Calculated properties

gas-phase ion-pair formation e⁻ + Si(nBu)Cl3 → SiCl3⁻ + nBu⁺ (rearranged) + e⁻ by CCSD(T)//ωB97X-D3(BJ) (remark: not checked against measurements) → 0 K thermochemical limit for the reaction 8.18 eV
gas-phase electron-impact dissociative ionization of Mo(CO)5·py to neutral Mo(CO)5 + pyridine⁺, with 2 electrons outgoing, py: pyridine by PBE0-D3(BJ)//ωB97X-D3(BJ) (remark: not checked against measurements) → 0 K thermochemical limit for the reaction 10.35 eV